Simulation summary

DFT (PBEsol) gives PbTe (space group Pm-3m) a density of states within about 0.2 eV of the Fermi energy of 0.603 states/eV per atom and an average band velocity magnitude at E_F of 6.131 10⁵ m/s.
DFT (PBE) gives LaYCuO₄ (space group No. 39) a maximum first-shell bond length around lanthanum of 2.896 Å.
GFN1-xTB (tight binding) gives Ga₃PAs₂ (space group No. 8) a mean atomic volume of 23.4 Å^3/atom.
r2SCAN meta-GGA predicts that bixbyite In₂O₃ (-2% biaxial strain in the (001) plane) has a ρ_calc of 7.140 g/cm3, an average nearest-neighbor distance of 2.128 Å, a shortest In–neighbor distance in the first coordination shell of 2.121 Å, a maximum first-shell bond length around indium of 2.229 Å and a perpendicular strain ε_⊥ along the (001) normal of 1.973 %. Measurements on unstrained In2O3 (D5_3, Ia-3) find a density of 7.179 g/cm³.
DFT (PBEsol) gives Ta₃Nb₃Ga₂ (space group No. 25) an a-axis lattice constant of 5.068 Å, a cell parameter along the b axis of 5.182 Å, a length of lattice vector c of 5.126 Å, a ρ_calc of 11.86 g/cm3 and an average nearest-neighbor distance of 2.612 Å.
PBE+U gives Gd₆Ag₂₃Ge (space group No. 225) an a-axis lattice constant of 13.56 Å.
PET-OMat-S (machine-learned potential) predicts that In₆AlAs₄Sb₃ (space group No. 160) (-2% biaxial strain in the (0001) plane) has a mean atomic volume of 30.8 Å^3/atom.
PBE+D3(BJ) predicts that SnZnO₂ (space group No. 99) has a total (electronic + ionic) dielectric constant of 13.0.
SevenNet-l3i5 (machine-learned potential) gives H₃Cu₂O₃Br (space group No. 166) (remark: without LO-TO splitting) a maximum zone-center phonon frequency (no LO-TO splitting) of 3301 cm⁻¹.
PET-OMat-S+D3(BJ) (machine-learned potential) gives In₂GaAlN₄ (space group No. 7) (-0.8% biaxial strain in the (001) plane) a total energy per atom referenced to zero strain of 1.750 meV per atom and a mean in-plane stress σ_∥ (positive = tensile) of -2.772 GPa.
HSE06 hybrid DFT gives Sr₅Mo₅Si₆ (space group No. 8) (remark: doubtful: the step to a band edge, which was taken from another method's bands, may not hold here) a theoretical energy band gap of 0.00 eV.
rSCAN predicts that In₂GaAl₂Sb₅ (space group No. 8) has a m_e* of 0.05 m_0.
optB88-vdW gives HfZr₂TiO₈ (space group No. 121) a m_h* (harmonic average over directions) of 1.583 m_0.
PBE+D3(BJ) predicts that Bi₃Ta₃Te₄Se₂ (space group No. 156) has a theoretical energy band gap of 0.00 eV.
DFT (PBEsol) predicts that CaCd₂P₂ (space group No. 164) (-1% biaxial strain in the (0001) plane) has a m_e* of 0.11 m_0.
r2SCAN meta-GGA gives RuSi₂ (space group No. 225) a density of states within about 0.2 eV of the Fermi energy of 0.692 states/eV per atom and an average band velocity magnitude at E_F of 6.115 10⁵ m/s.
DFT (PBEsol) predicts that chalcopyrite CuGaSe2 (space group I-42d) (-1% uniaxial strain along [110]) has a frequency of the lowest Γ-point optical mode (negative values denote imaginary frequencies) of 63.14 cm⁻¹.
revPBE predicts that SiSn (space group Cm) has a mean atomic volume of 22.4 Å^3/atom.
DFT (PBE) predicts that ScIn₂GaN₄ (space group No. 156) (+1.2% biaxial strain in the (0001) plane) has an a-axis lattice constant of 3.518 Å, a length of lattice vector c of 11.10 Å, a ρ_calc of 5.589 g/cm3, an average nearest-neighbor distance of 2.084 Å, a shortest N–neighbor distance in the first coordination shell of 1.957 Å and a maximum first-shell bond length around nitrogen of 2.212 Å.
TPSS gives SnSi₇C₈ (space group No. 8) a theoretical energy band gap of 1.57 eV.
rSCAN predicts that breithauptite (NiSb) (space group P63/mmc) (+2% biaxial strain in the (0001) plane) has a density of states within about 0.2 eV of the Fermi energy of 0.528 states/eV per atom, an average band velocity magnitude at E_F of 5.941 10⁵ m/s, a total energy per atom referenced to zero strain of 9.231 meV per atom and a mean in-plane stress σ_∥ (positive = tensile) of 3.909 GPa.
DFT (PBEsol) gives GeSi3C4 (space group P3m1) a ρ_calc of 3.938 g/cm3, an average nearest-neighbor distance of 1.898 Å, an a-axis lattice constant of 3.124 Å, a length of lattice vector c of 10.23 Å and a Ge-site bond length averaged over the 4 nearest neighbours of 1.953 Å.
MACE-MPA-0 (machine-learned potential) predicts that B-phase VO₂ (+2.25% shear strain between [010] and [100]) has a total energy per atom referenced to zero strain of 0.702 meV per atom and a shear stress of 0.834 GPa.
GW (G0W0@PBE) predicts that Pb2ZrTiO6 (space group P4mm) has a theoretical energy band gap of 2.92 eV.
DFT (PBE) predicts that ZrCS (space group No. 12) has a density of states within about 0.2 eV of the Fermi energy of 0.244 states/eV per atom.
HSE03 gives YSc₂In₃N₆ (space group No. 12) (+1.5% biaxial strain in the (010) plane, other dimensions held) a theoretical energy band gap of 2.55 eV.
DFT (PBEsol) predicts that W4SeTe7 (space group P3m1) (remark: doubtful: it includes the strain energy of another functional's geometry) has a ΔH_f of -0.15 eV per atom.
DFT (PBEsol) gives AuCrS₂ (space group No. 166) a maximum site-projected spin moment of 2.555 Bohr magnetons.
DFT (PBEsol) gives CoFe (space group No. 187) a Debye temperature (elastic) of 622.4 K.
DFT (PBEsol) predicts that Cd₂CuO₃ (space group No. 71) has a theoretical energy band gap of 0.00 eV.
SCAN gives C7Si5 (space group P3m1) a density of states within about 0.4 eV of the Fermi energy of 0.169 states/eV per atom.
DFT (PBE) gives NbV2O6 (space group P-3m1) a magnetic moment per atom of 0.33 μB per atom.